DFT results

Compound  Symmetry  Functional  Result
Al₅Mn₃  P4/mmm  r²SCAN, with independent particles  film's extinction coefficient k at 193 nm 2.37; film's refractive index n at 193 nm 1.15
cementite (Fe3C)  Pnma  r²SCAN+DMFT at 600 K with a fixed double counting  resistivity's change with a tenth of the assumed scattering rate 10 %; paramagnet's electronic thermal conductivity at 600 K by DMFT 16.2 W/(m K)
Mn₃MoW₂B₄  Amm2  DFT (r2SCAN)  bulk modulus 266 GPa
Nb₃K₂Cl₉  C2/m  G₀W₀@r²SCAN  electrons' onset of fast impact ionisation by G0W0 6.28 eV; calculated band gap by G0W0, as the ionisation rates use it 2.52 eV; holes' onset of fast impact ionisation by G0W0 6.0 eV; lifetime of electrons 15 eV above the conduction bottom by G0W0 0.93 fs